Calculated properties

An O atom (neighbours Zn at 2.05 Å (which has 4 O), In at 2.06 Å (5 O), In at 2.12 Å (6 O), In at 2.16 Å (6 O)) in non-crystalline In–Ga–Zn oxide with [In]:[Ga]:[Zn] = 1:1:4 (non-defective cell, melt-quench realization 4, spectrum broadened by 1 eV, photon energies calibrated using the experimental ZnO peak) was studied in LAK with a full core hole on r2SCAN geometries (remark: not checked against measurements; a learned potential made the glass), where its O K-edge XAS peak cross-section (1st of 3 peaks) equals 0.96 Mb, its O K-edge absorption cross section at the 2nd of 3 peaks equals 0.77 Mb and its absolute height of the 3rd of 3 oxygen K-edge absorption peaks equals 0.47 Mb.